Calculated properties

compound; space group; system; theory; remark; result
4H-SiC; P6_3mc; Sn_C defect, 4H polytype, hexagonal (h) C site, neutral, 1e20 defects/cm³; r2SCAN + T-matrix and Boltzmann transport; this method missed its lab check; "κ_L (⊥ c, 300 K) 150 W m-1 K-1; phonon thermal conductivity parallel to the c-axis at T = 300 K 135 W m-1 K-1"
indium monophosphide; -; Er atom occupying an In lattice site, 1 × 10²⁰ neutral defects per cubic centimeter; HSE06 (partly with r2SCAN force constants) + T-matrix and Boltzmann transport; the same calculation in r2SCAN missed its lab check; "κ_lat at 300 K with boundary scattering (L = 20 nm) 4.07 W m-1 K-1; κ_lat at 300 K with boundary scattering (L = 100 nm) 9.11 W m-1 K-1; κ_lat at 300 K with boundary scattering (L = 1000 nm) 17.4 W m-1 K-1"
AlAs; -; H_As defect, neutral, H relaxed off the site, like an interstitial beside a vacancy, 1e20 defects/cm³; PBEsol (partly with r2SCAN force constants) + T-matrix and Boltzmann transport; the same calculation in r2SCAN missed its lab check; "lattice thermal conductivity κ_L at 300 K in the mass-only approximation for defect scattering 44.9 W m-1 K-1; κ_L (300 K, defect IFC perturbation only) 20.0 W m-1 K-1"
rutile SnO2; P4_2/mnm; Fe_Sn defect, charge +1, 3 unpaired electrons, no free-carrier scattering, 1e20 defects/cm³, averaged over directions; PBEsol (partly with r2SCAN force constants) + T-matrix and Boltzmann transport; "the same calculation in r2SCAN missed its lab check on dopants that give free carriers; the defect's scattering is probably a little low; leaves out scattering by the defect's spin or reorientation; the change in the bonds probably reaches beyond the atoms calculated; sensitive to a small gap between the defect's levels"; κ_L (300 K, defect IFC perturbation only) 31.6 W m-1 K-1
diamond cubic Si; Fd-3m; interstitial B, charge +1, no free-carrier scattering, 1e20 defects/cm³; PBEsol (partly with r2SCAN force constants) + T-matrix and Boltzmann transport; "the same calculation in r2SCAN missed its lab check on dopants that give free carriers; from a small supercell, whose images affect the defect strongly"; "κ_lat at 300 K with boundary scattering (L = 20 nm) 11.8 W m-1 K-1; κ_lat at 300 K with boundary scattering (L = 100 nm) 23.2 W m-1 K-1; κ_lat at 300 K with boundary scattering (L = 1000 nm) 44.8 W m-1 K-1"
alpha-Ga2O3; R-3c; P on Ga's site, neutral, 1e20 defects/cm³, averaged over directions; r2SCAN + T-matrix and Boltzmann transport; this method missed its lab check; "κ_lat at 300 K with boundary scattering (L = 20 nm) 5.37 W m-1 K-1; κ_lat at 300 K with boundary scattering (L = 100 nm) 8.08 W m-1 K-1; κ_lat at 300 K with boundary scattering (L = 1000 nm) 11.8 W m-1 K-1"
AlSb; -; Al vacancy, charge -3, no free-carrier scattering, 1e20 defects/cm³; PBEsol (partly with r2SCAN force constants) + T-matrix and Boltzmann transport; "the same calculation in r2SCAN missed its lab check on dopants that give free carriers; the defect's scattering is probably a little low; the change in the bonds probably reaches beyond the atoms calculated; from a small supercell, whose images affect the defect strongly; a lower structure may have been missed; this charge state may not be the stable one"; "κ_lat at 300 K with boundary scattering (L = 20 nm) 3.07 W m-1 K-1; κ_lat at 300 K with boundary scattering (L = 100 nm) 5.25 W m-1 K-1; κ_lat at 300 K with boundary scattering (L = 1000 nm) 8.81 W m-1 K-1"
rhombohedral ZnInGaO4; R3m; Ta_Zn defect, ordered model, charge +3, no free-carrier scattering, 1e20 defects/cm³; r2SCAN + T-matrix and Boltzmann transport; "this method missed its lab check on dopants that give free carriers; the defect's scattering is probably a little low; the real, disordered material conducts heat much less well"; "κ_L (⊥ c, 300 K) 17.9 W m-1 K-1; phonon thermal conductivity parallel to the c-axis at T = 300 K 13.6 W m-1 K-1"